* Ni-substituting Al at the [001] symmetric tilt Σ5 (310) grain boundary in CsCl-type NiAl, substituting on the most compressed Ni site, one antisite atom per 0.78 nm²: r2SCAN meta-GGA (remark: not checked against measurements) impurity segregation energy with respect to a substitutional lattice site in bulk NiAl (negative if bound) 0.00 eV